Computed values

Task: estimate the HSE06 result for a Si dangling bond with mixed back-bonding (two O, one Si) near SiO2-covered Si(110) (1.4 Å into the amorphous SiO2 from interface 1, total charge 0, reaction: Si• + NH3 → Si-NH2 + H) (remark: one path at one site in one model; the released atom ends up bonded, not free; an end point may not be fully relaxed; more than one step, with one saddle converged; not checked against measurements).
Answer: E_TS relative to neutral DB + NH3(g) 0.68 eV